{"formula": "Ag2TeO3(001) surface", "sg": "P2_1/c", "case": "film thickness 3.6 Å", "xc": "MS1", "remark": "doubtful: it includes the strain energy of another functional's geometry", "surface energy σ [J m-2]": 0.12}
{"formula": "AgCu8(0001) surface", "sg": "R-3", "case": "film thickness 6.3 Å", "xc": "HSE06", "remark": "doubtful: it includes the strain energy of another functional's geometry", "surface energy σ [J m-2]": 1.33}
{"formula": "PdBiAs(001) surface", "sg": "P2_13", "case": "film thickness 12.7 Å", "xc": "rVV10", "remark": "doubtful: it includes the strain energy of another functional's geometry", "surface energy σ [J m-2]": 0.79}
{"formula": "Ti5Pd", "sg": "Cmmm", "case": "(100) surface, 6.6 Å film", "xc": "PET-OMAD-S (machine-learned potential)", "surface energy σ [J m-2]": 1.84}
{"formula": "YTaN2O(110) surface", "sg": "Pmc2_1", "case": "film thickness 9.0 Å", "xc": "vdW-DF-C09", "remark": "doubtful: it includes the strain energy of another functional's geometry", "surface energy σ [J m-2]": 2.34}
{"formula": "Y2PdGe", "sg": "Amm2", "case": "(010) surface, 7.7 Å film", "xc": "PBEsol", "surface energy σ [J m-2]": 1.44}
{"formula": "BaYZn2Ge2(11-20) surface", "sg": "P-3m1", "case": "film thickness 4.2 Å", "xc": "r2SCAN", "surface energy σ [J m-2]": 1.00}
{"formula": "SrPt2Ge", "sg": "P63/mmc", "case": "(10-10) surface, 11.3 Å film", "xc": "PBEsol", "remark": "doubtful: the cell's symmetry or starting geometry may have kept it from a lower structure", "surface energy σ [J m-2]": 1.44}
{"formula": "Mo3Co2NiSi3(11-20) surface", "sg": "P3m1", "case": "film thickness 3.8 Å", "xc": "PET-OMat-S (machine-learned potential)", "surface energy σ [J m-2]": 1.64}
{"formula": "Mg4ZrZn5(110) surface", "sg": "P4/mmm", "case": "film thickness 6.8 Å", "xc": "PET-OMat-S (machine-learned potential)", "surface energy σ [J m-2]": 0.80}
{"formula": "Co2ZnAl3(110) surface", "sg": "P4/mmm", "case": "film thickness 6.1 Å", "xc": "r2SCAN", "surface energy σ [J m-2]": 1.60}
{"formula": "HfTiNi2Si2(11-20) surface", "sg": "R3m", "case": "film thickness 6.0 Å", "xc": "LDA", "remark": "doubtful: it includes the strain energy of another functional's geometry", "surface energy σ [J m-2]": 2.66}
{"formula": "delafossite AgAlO2(10-10) surface", "sg": "R-3m", "case": "film thickness 5.8 Å", "xc": "r2SCAN+rVV10", "remark": "doubtful: it includes the strain energy of another functional's geometry", "surface energy σ [J m-2]": 2.77}
{"formula": "Li6S2Se(101) surface", "sg": "I4/mmm", "case": "film thickness 15.8 Å", "xc": "LDA", "remark": "doubtful: it includes the strain energy of another functional's geometry", "surface energy σ [J m-2]": 0.55}
{"formula": "Ti3GaAl2(100) surface", "sg": "C2/m", "case": "film thickness 4.2 Å", "xc": "SevenNet-0 (machine-learned potential)", "surface energy σ [J m-2]": 1.89}
{"formula": "MgSn5Te6(010) surface", "sg": "C2/m", "case": "film thickness 19.8 Å", "xc": "vdW-DF3-opt1", "remark": "doubtful: it includes the strain energy of another functional's geometry", "surface energy σ [J m-2]": 0.46}